one-shot HSE06 on r2SCAN+rVV10 orbitals and geometries gives the 5-cation-layer unsupported (101) slab of anatase TiO2 (space group I41/amd) (pristine surface) (remark: not checked against measurements; these methods wrongly put other TiO2 phases below rutile) a relative energy with respect to the bulk rutile phase (P42/mnm) of 50.7 meV per cation and a total energy of the uncleaved crystal relative to that of bulk rutile (space group P42/mnm) of -90.5 meV per cation.